Formula; Space group; Case; Method; Remark; Result
orthorhombic Y3NbO7; Cmcm; +1.6% biaxial strain parallel to (001); evGW0@r²SCAN; -; calculated smallest direct gap 5.223 eV
monoclinic BaHfSb2O8; C2/m; -; mBEEF; -; calculated band gap 3.15 eV
triclinic C17H15AsO4; P1; -; rVV10; doubtful: the cell isn't fully relaxed; volume 9.5 Å³/atom
trigonal Ti6In2O; P-3m1; initial space group P-3m1; optB88-vdW; -; density of states within about 0.2 eV of the Fermi level 1.110 states/eV per atom
rhombohedral Y3ScO6; R-3; +1.5% biaxial strain parallel to (10-10); r²SCAN; -; electron effective mass 0.57 m_e
tetragonal VCuCd2; P4/mmm; -; PET-OMat-S (machine-learned potential); not the ground state; volume 17.5 Å³/atom
orthorhombic In3Al2As3Sb2; Imm2; -; PBEsol; -; "onset of strong absorption (10 per μm) 1.602 eV; reflectance at 589 nm 41.94 %; refractive index at 589 nm 4.282; extinction coefficient at 589 nm 1.266; refractive index at 193 nm 0.877; extinction coefficient at 193 nm 2.274"
cubic LiNbRhTl; F-43m; -; r²SCAN; -; volume 16.1 Å³/atom